Simulation summary

We ran DFT-HSE06 on an As_N center in beta-Si3N4 (3-fold Si-coordinated N site, mean distance 1.74 Å, total magnetic moment 0 μB for q = -2 and 1 μB for q = -3) (remark: it has rearranged away from the named sites; one charge is never the lowest (negative U); such barriers missed their lab check, and real ones can be far lower) and found that its classical electron-capture energy barrier from the crossing of the configuration-coordinate curves, initial charge -2 is 0.11 eV and its nonradiative electron capture barrier in the Marcus approximation, charge state -2 before capture is 0.07 eV.
We ran DD-r2SCAN on Si on Hf's site in monoclinic HfO2 (space group P21/c) (net spin 1 μB at charge +1 and 0 μB at charge 0) (remark: the host also self-traps holes; from an extrapolated curve; such barriers missed their lab check, and real ones can be far lower) and found that its classical hole-capture energy barrier from the crossing of the configuration-coordinate curves, initial charge 0 is 0.00 eV and its Marcus barrier for hole capture in charge state 0 is 0.02 eV.